Computed values

ZnO, P$_{\mathrm{O}}$ center, net magnetization 1 μB (q = +2), 0 μB (q = +1)
functional: DD-r2SCAN
remark: one charge is never the lowest (negative U); such barriers missed their lab check, and real ones can be far lower
classical capture barrier from the configuration-coordinate curves (electron capture at charge +2): 0.25 eV
Marcus capture barrier (electron capture at charge +2): 0.17 eV
Marcus capture barrier (hole capture at charge +1): 0.13 eV

monoclinic HfO$_{2}$, W$_{\mathrm{Hf}}$–H$_{\mathrm{i}}$ pair, net magnetization 1 μB (q = 0), 2 μB (q = -1)
functional: r²SCAN
remark: from an extrapolated curve; such barriers missed their lab check, and real ones can be far lower
classical capture barrier from the configuration-coordinate curves (electron capture at charge 0): 0.06 eV
Marcus capture barrier (electron capture at charge 0): 0.06 eV

alpha-Al$_{2}$O$_{3}$, vanadium at the Al position, net magnetization 0 μB (q = +2), 1 μB (q = +1)
functional: DD-r2SCAN
remark: such barriers missed their lab check, and real ones can be far lower
classical capture barrier from the configuration-coordinate curves (hole capture at charge +1): 0.07 eV
Marcus capture barrier (hole capture at charge +1): 0.04 eV

4H-SiC (P6$_{3}$mc, hexagonal), O$_{\mathrm{C}}$–V$_{\mathrm{C}}$ pair, C_h–C_k site pair, M(q = +1) = 1 μ_B, M(q = 0) = 0 μ_B
functional: HISS
remark: from an extrapolated curve; such barriers missed their lab check, and real ones can be far lower
classical capture barrier from the configuration-coordinate curves (hole capture at charge 0): 2.39 eV

A-type La$_{2}$O$_{3}$, Bi$_{\mathrm{La}}$ center, net magnetization 1 μB (q = +1), 0 μB (q = 0)
functional: HSE
remark: one charge is never the lowest (negative U); the host also self-traps holes; from an extrapolated curve; such barriers missed their lab check, and real ones can be far lower
classical capture barrier from the configuration-coordinate curves (hole capture at charge 0): 0.00 eV

β-Ga2O3 (C2/m), K on Ga's site, on the Ga site with 4 O neighbours at a mean 1.84 Å, net spin 4 μB at charge +2 and 3 μB at charge +1, in a metastable form at charge +1
functional: DD-r2SCAN
remark: the same atoms are lower as another defect; the spin is unsure; the host also self-traps holes; such barriers missed their lab check, and real ones can be far lower
classical capture barrier from the configuration-coordinate curves (hole capture at charge +1): 0.01 eV
Marcus capture barrier (hole capture at charge +1): 0.01 eV

β-Si3N4 (P63/m), vacancy of Si next to interstitial H, net spin 1 μB at charge 0 and 0 μB at charge -1
functional: DD-r2SCAN
remark: from an extrapolated curve; such barriers missed their lab check, and real ones can be far lower
classical capture barrier from the configuration-coordinate curves (hole capture at charge -1): 0.22 eV

rhombohedral perovskite AlLaO$_{3}$, Sb$_{\mathrm{Al}}$ center, net magnetization 0 μB (q = +2), 1 μB (q = +1)
functional: HSE
remark: one charge is never the lowest (negative U); such barriers missed their lab check, and real ones can be far lower
classical capture barrier from the configuration-coordinate curves (hole capture at charge +1): 2.08 eV

cubic Sc2O3 (Ia-3), Mg on Sc's site, on the Sc site with 6 O neighbours at a mean 2.12 Å, net spin 1 μB at charge 0 and 0 μB at charge -1, in a metastable form at charge 0
functional: HISS
remark: the same atoms are lower as another defect; from an extrapolated curve; such barriers missed their lab check, and real ones can be far lower
classical capture barrier from the configuration-coordinate curves (hole capture at charge -1): 0.02 eV
Marcus capture barrier (hole capture at charge -1): 0.03 eV

bixbyite In2O3 (Ia-3), Ru on In's site, on the In site with 6 O neighbours at a mean 2.18 Å, net spin 2 μB at charge +1 and 1 μB at charge 0
functional: HSE
remark: the carrier changes its orbital on the way; a real capture probably passes through an excited state; the host also self-traps holes; from an extrapolated curve; such barriers missed their lab check, and real ones can be far lower
classical capture barrier from the configuration-coordinate curves (hole capture at charge 0): 1.03 eV

diamond (C), Pt$_{\mathrm{C}}$ center, net magnetization 0 μB (q = +2), 1 μB (q = +1)
functional: DD-r2SCAN
remark: such barriers missed their lab check, and real ones can be far lower
classical capture barrier from the configuration-coordinate curves (hole capture at charge +1): 1.15 eV
Marcus capture barrier (hole capture at charge +1): 0.92 eV

zinc-blende ZnS (F-43m), vacancy of S, net spin 1 μB at charge -1 and 0 μB at charge -2
functional: DD-r2SCAN
remark: such barriers missed their lab check, and real ones can be far lower
classical capture barrier from the configuration-coordinate curves (electron capture at charge -1): 0.00 eV
Marcus capture barrier (electron capture at charge -1): 0.00 eV

GaN, Cd$_{\mathrm{Ga}}$–V$_{\mathrm{Ga}}$ pair, net magnetization 3 μB (q = -1), 2 μB (q = -2)
functional: r²SCAN
remark: the spin is unsure; the pair isn't bound at some charges; from an extrapolated curve; such barriers missed their lab check, and real ones can be far lower
classical capture barrier from the configuration-coordinate curves (hole capture at charge -2): 0.77 eV

ZrHfO$_{4}$ (Pc, monoclinic), Ga$_{\mathrm{Hf}}$–V$_{\mathrm{O}}$ pair, O position, neighbour shell 2 Hf + 1 Zr averaging 2.11 Å, spin moment 0 μB at q = +1, 1 μB at q = 0, metastable at q = +1
functional: DD-r2SCAN
remark: one charge is never the lowest (negative U); such barriers missed their lab check, and real ones can be far lower
classical capture barrier from the configuration-coordinate curves (electron capture at charge +1): 0.17 eV
Marcus capture barrier (electron capture at charge +1): 0.05 eV

MgO, Pd$_{\mathrm{Mg}}$ center, net magnetization 1 μB (q = -1), 0 μB (q = -2)
functional: DD-r2SCAN
remark: such barriers missed their lab check, and real ones can be far lower
classical capture barrier from the configuration-coordinate curves (electron capture at charge -1): 0.00 eV
Marcus capture barrier (electron capture at charge -1): 0.00 eV

monoclinic ZrO2 (P21/c), Ir on Zr's site, net spin 1 μB at charge -4 and 0 μB at charge -5
functional: r²SCAN
remark: it has rearranged away from the named sites; one charge is never the lowest (negative U); the host also self-traps holes; from an extrapolated curve; such barriers missed their lab check, and real ones can be far lower
classical capture barrier from the configuration-coordinate curves (hole capture at charge -5): 1.92 eV

BN (F$\bar{4}$3m, cubic), Mn$_{\mathrm{B}}$ center, M$_{tot}$ = 3 μ_B at q = +1, M$_{tot}$ = 4 μ_B at q = 0, metastable state at q = +1
functional: HSE
remark: from an extrapolated curve; such barriers missed their lab check, and real ones can be far lower
classical capture barrier from the configuration-coordinate curves (hole capture at charge 0): 0.51 eV

Si, B$_{\mathrm{Si}}$–Mn$_{\mathrm{i}}$ pair, net magnetization 5 μB (q = +1), 4 μB (q = 0)
functional: DD-r2SCAN
remark: from an extrapolated curve; such barriers missed their lab check, and real ones can be far lower
classical capture barrier from the configuration-coordinate curves (electron capture at charge +1): 0.75 eV

cubic Y$_{2}$O$_{3}$, Ni$_{\mathrm{Y}}$ center, Y site in a shell of 6 O, mean radius 2.28 Å, charge states 0 and -1 with net moments of 1 μB and 2 μB respectively
functional: HISS
remark: such barriers missed their lab check, and real ones can be far lower
classical capture barrier from the configuration-coordinate curves (electron capture at charge 0): 1.49 eV
Marcus capture barrier (electron capture at charge 0): 2.08 eV

wurtzite AlN (P63mc), C on Al's site, net spin 1 μB at charge 0 and 0 μB at charge -1
functional: r²SCAN
remark: such barriers missed their lab check, and real ones can be far lower
classical capture barrier from the configuration-coordinate curves (electron capture at charge 0): 0.01 eV
Marcus capture barrier (electron capture at charge 0): 0.01 eV
Marcus capture barrier (hole capture at charge -1): 0.49 eV

ZnGaInO$_{4}$ (P2/m, monoclinic), Li$_{\mathrm{Zn}}$–N$_{\mathrm{O}}$ pair, cation-ordered structure, O site coordinated by 2 Ga + 2 Zn, average distance 2.03 Å, total magnetic moment 2 μB for q = +2 and 1 μB for q = +1, metastable configuration for q = +1
functional: DD-r2SCAN
remark: one charge is never the lowest (negative U); one vibration describes it poorly; from an extrapolated curve; such barriers missed their lab check, and real ones can be far lower
classical capture barrier from the configuration-coordinate curves (hole capture at charge +1): 0.02 eV

Ge, Pd$_{\mathrm{Ge}}$ center, net magnetization 1 μB (q = +1), 0 μB (q = 0)
functional: DD-r2SCAN
remark: the spin is unsure; such barriers missed their lab check, and real ones can be far lower
classical capture barrier from the configuration-coordinate curves (hole capture at charge 0): 0.00 eV
Marcus capture barrier (hole capture at charge 0): 0.00 eV

zincblende SiGe (F$\bar{4}$3m, cubic), C$_{\mathrm{Si}}$–V$_{\mathrm{Ge}}$ pair, ordered compound, not a random alloy, M$_{tot}$(q = 0) = 0 μB, M$_{tot}$(q = -1) = 1 μB
functional: r²SCAN
remark: the same atoms are lower as another defect; the spin is unsure; may be a broken-symmetry spin state; the carrier changes its orbital on the way; from an extrapolated curve; such barriers missed their lab check, and real ones can be far lower
classical capture barrier from the configuration-coordinate curves (electron capture at charge 0): 0.11 eV
Marcus capture barrier (electron capture at charge 0): 0.07 eV
Marcus capture barrier (hole capture at charge -1): 0.00 eV

rutile TiO$_{2}$ (P4$_{2}$/mnm, tetragonal), W$_{\mathrm{Ti}}$ center, net magnetization 0 μB (q = +2), 1 μB (q = +1)
functional: HSE
remark: depends on the cell's size; the host also self-traps holes; such barriers missed their lab check, and real ones can be far lower
classical capture barrier from the configuration-coordinate curves (hole capture at charge +1): 1.26 eV